Calculated properties

According to DFT-HSE06, the Zn-Zn pair (ZnSn–ZnSn) in rutile tin(IV) oxide (charge -3, spin 1/2, about Cs symmetry) has a total oxygen spin population of 1.01 electrons, a total tin spin population of -0.01 electrons and a total zinc spin population of 0.00 electrons. According to DFT-PBEsol, a lone Pt adatom on Pt(111) precovered with 0.25 ML of I (remark: the same calculation in r2SCAN+rVV10 missed its lab check on metal adatoms; the adatom is metastable, as it's lower once it enters or rearranges the surface; the added element's arrangement is assumed) has an adsorption energy relative to the free atom (negative = bound) of -5.790 eV. According to r2SCAN ΔSCF on HSE06 geometries, an O atom (bonded to 1 Si at 1.63 Å and 2 Hf at 2.10 to 2.40 Å; 2.3 Å from the defect's centre; 0.3 Å into the amorphous HfO2 from the SiO2/HfO2 interface nearest the channel's upper face) at an O vacancy (charge 0; 0.9 Å into the amorphous HfO2 from the SiO2/HfO2 interface nearest the channel's upper face) in a stack of HfO2/SiO2 gate stack on Si(110) (remark: atoms' shifts narrowly missed their lab check; one small model of the interface; includes this model's interface dipole) has an O 1s XPS peak shift on the binding-energy scale, measured from the mean position inside the defect-free amorphous SiO2 covering the top of the channel of -0.52 eV. According to r2SCAN+rVV10, the band of the bend of CH bonded to two C and Ru (the 2nd highest in wavenumber of 6 such; one mode per cell) at the reacting site after the step RuCp2 → Ru(C5H5)* + C5H5* on bare Mo(110) surface (1.1 nm² cell) (remark: not checked against measurements; the product may have lower forms) has an out-of-plane IR intensity per cell of 0.0 km/mol. According to transition-state theory with Eckart tunneling on ωB97M-V//ωB97X-D3(BJ), the gas-phase protolysis TiI4 + CH3C(O)OH → Ti(CH3C(O)O)I3 + HI (remark: this method missed its lab check on rates) has a log10 rate constant (cm3 molecule-1 s-1, 100 °C, high-P limit) of -16.8, a log10 rate constant (cm3 molecule-1 s-1, 200 °C, high-P limit) of -16.3, a log10 rate constant (cm3 molecule-1 s-1, 300 °C, high-P limit) of -15.9 and a log10 rate constant (cm3 molecule-1 s-1, 400 °C, high-P limit) of -15.6. At the transition-state theory with Eckart tunneling on ωB97M-V//ωB97X-D3(BJ) level, the gas-phase conversion of SiH(CH3)3 to SiBr(CH3)3 via protonolysis by HBr with release of H2 (remark: this method missed its lab check on rates) shows a log10 P_rxn (per collision, T = 100 °C, high-pressure limit) of -20.3, a log10 P_rxn (per collision, T = 200 °C, high-pressure limit) of -16.8, a log10 P_rxn (per collision, T = 300 °C, high-pressure limit) of -14.5 and a log10 P_rxn (per collision, T = 400 °C, high-pressure limit) of -12.8. At the PBEsol on HSE06 geometries level, the H-Al pair (H_i–Al_Ti) in anatase (titanium(IV) oxide) (charge +1, spin 1/2, about Cs symmetry, nucleus: Al with 6 O at 1.84 to 1.98 Å, part of the defect, 1.92 Å from the atom with the most spin) (remark: a lower, rearranged state exists) shows a ²⁷Al quadrupolar coupling constant of -3.67 MHz and a Voronoi spin population of the atom of -0.006 electrons. At the HISS level, O vacancy with 2 added F atoms near the monoclinic HfO2(001)/amorphous SiO2 interface (0.7 Å into the monoclinic HfO2 from interface 1) (remark: one site in one model; not checked against measurements) shows an energy required to remove 2 F as free atoms, with the charge staying at +1 of 8.99 eV, an energy required to remove 2 F as free atoms, with the charge staying at 0 of 12.34 eV, a binding energy (positive if bound) relative to 2 free F atoms (Fermi level at mid-gap of monoclinic HfO2) of 9.24 eV and a binding energy (positive if bound) relative to 2 free F atoms (Fermi level at the CBM of monoclinic HfO2) of 12.34 eV. At the PBE0-D3(BJ) on r2SCAN+rVV10 geometries level, one Kr atom in non-crystalline ZrSiO4 (at one cell's lowest site, centred 2.75 Å from the nearest atom of the undisturbed glass, closest contact Kr to O 2.93 Å) (remark: not checked against measurements; a learned potential made the glass) shows a dissolution energy (referenced to the free gas, negative if favorable) of -0.02 eV. According to DFT-HSE06, Hf at the Y position (HfY) in C-type yttrium sesquioxide (on the Y site with 6 O neighbours at a mean 2.28 Å, net spin 1 μB at charge 0 and 0 μB at charge -1, in a metastable form at charge -1) has a mass-weighted structural difference ΔQ = (Σ mi ΔR_i²)^½ between charge states 0 and -1 of 2.17 amu^½ Å and a maximum atomic displacement between charge states 0 and -1 of 0.12 Å. At the optB86b-vdW level, bilayer H-WTe2 at 0° twist with the stacking sequence AbA BcB (sites lettered from the bottom, anions in capitals) (remark: not checked against measurements) shows a calculated band gap of 1.08 eV. According to HSE06 on r2SCAN geometries, an O atom (bonded to 1 In, 2 Ga and 1 Zn; to 1 In, 1 Ga and 1 Zn without the defect; 2.41 Å from the defect) at interstitial H (charge -1; as H on metal; nearest metals Zn at 1.7 Å, Zn at 1.7 Å, Ga at 2.6 Å, Ga at 3.1 Å and In at 3.3 Å) in amorphous 1:4:1 indium-gallium-zinc oxide (remark: such values missed their lab check; a learned potential made the glass; usually not the lowest form at this charge) has a NQCC C_Q for ¹⁷O of 4.91 MHz. At the PBEsol ΔSCF on r2SCAN+rVV10 geometries level, a C atom (in C6H15O3Ti; bonded to H, O and 2 C; one of 2 alike) of the adsorbed product of the step O-Ti(OiPr)3* + H2O → O-Ti(OH)(OiPr)2* + iPrOH (earlier: Ti(OiPr)4 binds at O-H and loses OiPr as iPrOH) on hydroxylated (-111) surface of monoclinic HfO2 with 2.3 terminal and 2.3 bridging OH groups per nm² (coverage 0.76 per nm²) (remark: its lab check passed, but had no case like this; the product may have lower forms) shows a C 1s binding energy (referenced to the vacuum level of the adsorbate-free surface, calibrated to one measured line) of 291.29 eV. According to r2SCAN+rVV10, barium and tungsten co-doped tetragonal-phase ZrO2 (P42/nmc), at 3.12% and 3.12% of cation sites, respectively (stress-free, one quasi-random Zr30BaWO64 cell) (remark: this method missed its lab check; functionals disagree widely) has a mean static dielectric constant at fixed strain of 49.6, an ε_min^S (static, smallest principal value) of 20.6, an intermediate principal static dielectric constant (strain-clamped) of 56.9 and a highest principal component of the static clamped-strain permittivity of 71.2. At the r2SCAN+rVV10 level, Rh at the Mo position (RhMo) in 2H-molybdenum(IV) telluride shows a Bader charge on Rh for defect charge state q = +1 of -0.26 e, a Bader charge on Rh for defect charge state q = 0 of -0.26 e and a Bader charge on Rh for defect charge state q = -1 of -0.25 e. At the optB86b-vdW on r2SCAN geometries level, interstitial In diffusion in ditantalum carbide (Ta2C) (P-3m1, no. 164) (remark: not checked against measurements) shows an activation energy for migration within the (001) plane of 3.27 eV, an upper-bound activation energy for migration in three dimensions of 4.08 eV, a formation energy of the highest transition state for In migration, referenced to bulk In of 11.63 eV, a ΔE (true interstitial − most stable form, on a host atom's site) of 0.91 eV and a diffusion barrier between interstitial sites, excluding paths that rest on a host atom's site of 2.92 eV. At the LAK with a full core hole on r2SCAN geometries level, an O atom (neighbours Ga at 1.84 Å (which has 4 O), Zn at 1.96 Å (4 O), In at 2.04 Å (4 O); 2.72 Å from the defect) at an O vacancy (charge +2; the missing O was bonded to 2 In and 1 Zn; nearest metals In at 2.3 Å, In at 2.6 Å, Zn at 2.8 Å, Ga at 2.9 Å and Ga at 3.4 Å) in amorphous 3:2:1 indium-gallium-zinc oxide (remark: such values missed their lab check; a learned potential made the glass) shows an O K-edge XAS onset shift vs. the same atom in the defect-free structure of -0.62 eV and a shift in the center of gravity of the O K-edge absorption relative to the same atom without the defect of -0.22 eV. At the B2GP-PLYP-D3(BJ)//ωB97X-D3(BJ) level, the gas-phase dissociative ionization e⁻ + Pt(CO)3(SMe2) → Pt(CO)2(SMe2) + CO⁺ + 2 e⁻ (remark: not checked against measurements) shows a thermodynamic threshold energy at 0 K of 14.80 eV. According to rev-vdW-DF2//r2SCAN+rVV10, the reaction Ni(CH3COO)* + CH3COOH(g) → Ni(CH3COO)2* + 0.5 H2(g) at the added Ni atom (originally bonded to 3 Ni) on (111) surface of nickel with one adatom (1.30 nm² cell) (remark: not checked against measurements) has a reaction energy of ligand uptake of -0.74 eV. At the PBEsol on HSE06 geometries level, a Si dangling bond (backed by two Si and one O) (charge +1; 0.9 Å into the Si from the interface; nearest its centre are Si at 0.0 Å, O at 1.6 Å and Si at 2.3 Å) in a stack of HfO2/Si(001) (remark: atoms' shifts narrowly missed their lab check; one small model of the interface) shows a defect-induced Si 2p core-level binding-energy shift without final-state effects, for an individual atom 0.0 Å from the defect centre of 1.30 eV, a defect-induced O 1s core-level binding-energy shift without final-state effects, for an individual atom 1.6 Å from the defect centre of 0.80 eV, an initial-state Si 2p core-level shift (CLS) in binding energy due to the defect for a single atom at 2.3 Å from its centre (lower in value of 2 inequivalent sites there) of 0.57 eV, a defect-induced ΔEB(Si 2p) (initial state, one atom 2.3 Å from the defect center, higher of 2 distinct values there) of 0.65 eV, a defect-induced Si 2p core-level binding-energy shift without final-state effects, for an individual atom 3.0 Å from the defect centre of 0.36 eV and a defect-induced Si 2p core-level binding-energy shift without final-state effects, for an individual atom 3.2 Å from the defect centre of 0.49 eV. According to DFT-r2SCAN, volume diffusion of Pd in fcc Ir (remark: this method missed its lab check) has an overall diffusion activation energy (migration plus any defect formation) of 4.17 eV. According to HISS, Si on C's site near the interface of SiO2 on the polar faces of 4H-SiC (model 3) (3.0 Å into the 4H-SiC from interface 2, the C face, (000-1), of 4H-SiC against SiO2, at a site bonded to 4 Si, Fermi level at the VBM of 4H-SiC, against Si and graphite) (remark: one site in one model; not checked against measurements) has a formation energy (q = +2) of 3.85 eV, a formation energy (q = +1) of 3.76 eV, a formation energy (q = 0) of 4.33 eV and a formation energy (q = -1) of 7.82 eV. At the r2SCAN ΔSCF on r2SCAN+rVV10 geometries level, a C atom (bonded to 3 H and O) of intact adsorbed Hf(MeCp)2Me(OMe) on Ru(0001) surface with a 1/4 ML p(2×2) oxygen adlayer in hcp hollow sites (coverage 0.57 per nm²) (remark: its lab check passed, but had no case like this; at best metastable, as a reacted form is lower) shows a C 1s BE (vs. EF, one-point calibration to experiment) of 285.55 eV. According to DD-RSH-CAM, Sn at the S position (SnS) in Ge4SeS3 (P-1, no. 2) (an ordered alloy, on the 2i site with 3 Ge neighbours at a mean 2.43 Å) (remark: a charge may not be stable) has a ZPL (h⁺ capture at q = -1) of 0.90 eV, a reorganization energy for hole capture by the q = -1 defect of 0.25 eV, a ⟨ħω⟩ (h⁺ capture, initial q = -1) of 18 meV, a HR factor S, lower limit (h⁺ capture, charge state -1) of 14.0, a classical barrier height Eb for nonradiative h⁺ capture at q = -1 of 0.42 eV and an emission maximum assuming radiative hole capture by a center of charge -1 of 0.65 eV.